[AM05] Hf₆N₂O [P3̄1m, no. 162], at 7.5 GPa: density of states within about 0.2 eV of the Fermi level = 0.653 states/eV per atom
[HSE] Zr₂PdSi₂ [Immm, no. 71]: density of states within about 0.2 eV of the Fermi level = 0.451 states/eV per atom
[HSE] Au₃Cu [Pmm2, no. 25]: density of states within about 0.2 eV of the Fermi level = 0.238 states/eV per atom, mean Fermi velocity = 12.04 10⁵ m/s
[HSE] V₃CN₂ [Amm2, no. 38], on the lattice of Ta3CN2: density of states within about 0.2 eV of the Fermi level = 0.214 states/eV per atom